Computed values

KCuH2 in I4/mcm, tetragonal / r2SCAN+rVV10 / net magnetic moment μ 0.00 μB/atom
InGaCl4 in Pnna / r2SCAN+rVV10 with independent particles and HSE06's gap, at long wavelengths / zero-frequency birefringence at the independent-particle level 0.042 / independent-particle refractive index in the long-wavelength limit 1.87
sodium zinc antimonide in Pnma, orthorhombic, temperature: 300 / r²SCAN / LTC in the direction of easiest heat flow at 300 K from the phonon Boltzmann equation at the r2SCAN level 1.84 W m⁻¹ K⁻¹ / lattice thermal conductivity along the least conductive direction at 300 K (BTE, r2SCAN) 1.02 W m⁻¹ K⁻¹ / highest-to-lowest directional ratio of lattice thermal conductivity κ_l at 300 K obtained by solving the BTE with r2SCAN force constants 1.80 / direction-averaged phonon thermal conductivity of the isotopically pure crystal at 300 K from the Boltzmann transport equation with r2SCAN 1.57 W m⁻¹ K⁻¹ / r2SCAN Boltzmann-equation mean phonon linewidth relative to frequency at 300 K 2.8 % / Λ at κ_cum/κ_L = 0.5 (r2SCAN phonon BTE, 300 K) 10.4 nm
CsNa2P in Fm-3m, cubic / r2SCAN+rVV10 / net magnetic moment μ 0.00 μB/atom
lithium cyanamide in R-3m, rhombohedral / r²SCAN / net magnetic moment μ 0.00 μB/atom
AgGaI4 in I-4, tetragonal / r2SCAN+rVV10 / static dielectric constant 5.9
HfAl2B6 in P6/mmm, hexagonal, wavelength: 555, thickness: 10 / PBEsol, from the optical spectrum / intraband plasma frequency 5.84 eV
HfReTc in Imma, orthorhombic / r²SCAN / net magnetic moment μ 0.00 μB/atom